First-principles data

rutile GeO₂ [P4₂/mnm, no. 136], complex of Ge-site Ga and O-site N, charge state +4, C1 symmetry by RPBE at r2SCAN's lattice => ⟨d(N–O)⟩ over 2 O neighbors of the defect N 1.279 Å
rhombohedral LaAlO3 [R-3c], N on O's site, charge +3, C1 symmetry by RPBE at r2SCAN's lattice => ⟨d(N–O)⟩ over 2 O neighbors of the defect N 1.495 Å